{"formula": "Ir", "sg": "Fm-3m", "case": "substrate-free layer, 1.16 nm thick, parallel to the (100) plane, 6 atomic layers, with 6.7 F atoms/nm² adsorbed in an ordered layer on the top face", "xc": "RPBE on rescaled r²SCAN geometries", "density of states at the Fermi level (per atom of the conductor) [states/(eV atom)]": 0.983}
{"formula": "quartz (SiO2)", "sg": "P3221", "case": "silver atom occupying a silicon lattice site (Ag(Si)), in its lowest form at each charge", "xc": "HSE06", "remark": "the supercell may bias an open shell's anisotropy; a doubtful electronic state; depends on the cell's size; not checked against measurements", "transition level above the valence band top at a hydrostatic volume change of -1.5% (0/-1) [eV]": 2.143, "transition level above the valence band top at a hydrostatic volume change of +1.5% (0/-1) [eV]": 2.055, "transition level above the valence band top at +2% biaxial strain in the (001) plane (0/-1) [eV]": 2.175, "transition level above the valence band top at -1% strain under uniaxial stress along [100] in the most favourable orientation (0/-1) [eV]": 2.107, "transition level above the valence band top at +1% strain under uniaxial stress along [100] in the most favourable orientation (0/-1) [eV]": 2.110}
{"formula": "CH3/IrAl(110) with mixed Al/Ir termination", "xc": "detailed balance with unit sticking on RPBE//rev-vdW-DF2", "remark": "the same calculation in rev-vdW-DF2 missed its lab check on binding energies", "log10 of the desorption rate constant in s⁻¹ (200 °C)": 0.1, "log10 of the desorption rate constant in s⁻¹ (300 °C)": 2.8, "log10 of the desorption rate constant in s⁻¹ (400 °C)": 4.6}
{"formula": "breaking of the Si–H bond in SiH2F-H by aqueous OH⁻", "case": "3 further explicit waters, etchant at 1 mol/L, associative path", "xc": "ωB97M-V/C-PCM//B3LYP-D4", "remark": "this method missed its lab check; no saddle was found, so a constrained structure stands in for it; in ωB97M-V/SMD it lies below a neighboring minimum, so is no barrier from that side", "Gibbs energy of the first transition state relative to the separated reactants (Si-O forms and H transfer, 25 °C) [kJ/mol]": 33.3}
{"formula": "Mo5Si3", "sg": "I4/mcm", "case": "interstitial Mo, having pushed one Si off its site", "xc": "RPBE + defect scattering theory", "remark": "not checked against measurements; less reliable, as a host atom has left its site", "residual resistivity in the dilute limit (averaged over directions) [μΩ cm per at.%]": 117}
{"formula": "InGaZnO4 in a low-density amorphous state at 5.24 g/cm³", "case": "O atom (neighbours Ga at 1.82 Å (which has 3 O), In at 2.09 Å (5 O), In at 2.14 Å (5 O); 3.21 Å from the defect) at an O vacancy holding one H (charge 0; as H on metal; the missing O was bonded to 1 Ga and 2 Zn; nearest metals Ga at 1.7 Å, Zn at 1.8 Å, Zn at 1.8 Å, In at 3.1 Å and Zn at 3.5 Å)", "xc": "HSE06 on r²SCAN geometries", "remark": "not checked against measurements; a learned potential made the glass; it may ionize in a larger cell; this form is never the stable one in HSE06", "isotropic ¹⁷O hyperfine coupling [MHz]": -37.2, "principal ¹⁷O hyperfine value (smallest in size) [MHz]": -29.6, "principal ¹⁷O hyperfine value (middle in size) [MHz]": -30.1, "principal ¹⁷O hyperfine value (largest in size) [MHz]": -52.0}
{"formula": "intermediate in the aqueous oxidation of the Ge-H bond of Ge(SiH3)2F-H (a cluster model of SiGe) by peracetic acid", "case": "3 further explicit waters, etchant at 1 mol/L, multistep oxidation; at this point: adduct", "xc": "B3LYP-D4/C-PCM", "Ge-H distance (bond to the leaving group) [Å]": 1.539, "Ge-O distance (new bond) [Å]": 2.448, "angle between the new bond and the bond to the leaving group [degrees]": 81}
{"formula": "COH* → CO* + H* on N/Ti-terminated TiN(100)", "xc": "rev-vdW-DF2", "O-H distance in the transition state (breaking bond) [Å]": 1.25, "magnitude of the transition state's imaginary frequency (rigid slab) [cm-1]": 1347, "net Bader charge on the adsorbate in the transition state [e]": -0.09, "zero-point correction to the forward barrier [eV]": -0.12}